Calculated properties

Al2SeS (space group R3m) by PET-MAD-S 1.6+D3(BJ) (machine-learned potential) => lowest optical-branch frequency at the BZ center (negative for an imaginary mode) 82.02 1/cm
SrBaRu2O6 (space group Fm-3m), at 2 GPa by AM05 => net magnetic moment μ 0.2 μB per atom
NaLi5Bi2 (space group P3m1), in the NaLi5Sb2 lattice by DFT (PBEsol) => C33 66.39 GPa, C44 13.58 GPa, ν (Hill average) 0.226, longitudinal wave speed cL in a polycrystal 3.553 km s⁻¹, transverse sound velocity vt of the polycrystalline aggregate 2.114 km s⁻¹, elastic Debye temperature θD 252.7 K
ZnCdO2 (space group P4/mmm) by r2SCAN meta-GGA => lattice constant a 3.201 Å, cell parameter along the c axis 4.515 Å, crystallographic density Dx 7.528 g/cm3, mean nearest-neighbour (NN) spacing 2.257 Å, distance from cadmium to the closest atom in its first coordination shell 2.257 Å, largest Cd–ligand distance in the first coordination shell 2.264 Å
HfTa2WC4 (space group R3m) by MACE-MPA-0 (machine-learned potential) => lowest optical-branch frequency at the BZ center (negative for an imaginary mode) 60.61 1/cm
Sr2FeI6 (space group Fm-3m) by PET-OMat-S (machine-learned potential) => lowest optical-branch frequency at the BZ center (negative for an imaginary mode) -58.56 1/cm
Zr3Si3N8 (space group R3) by DFT-LDA (remark: doubtful: it includes the strain energy of another functional's geometry) => ΔEf -1.7 eV/atom
NbMnCoAl (space group F-43m), biaxially strained by -0.5% in the (001) plane by DFT (PBEsol) => atomic volume 13 Å³ per atom
Al2Pb (space group I4/mmm) by rev-vdW-DF2 (remark: doubtful: it relaxed to a cell whose proportions differ from the given one's by over 8%) => incompressibility 43 GPa
Hg8STe7 (space group Pmmm) by PET-OMat-S (machine-learned potential) => atomic volume 28 Å³ per atom
Ge2SiC (space group P-6m2) by rev-vdW-DF2 => atomic volume 22 Å³ per atom
GeSiO4 (space group Cc) by rigid-ion Morse (force field) => atomic volume 15 Å³ per atom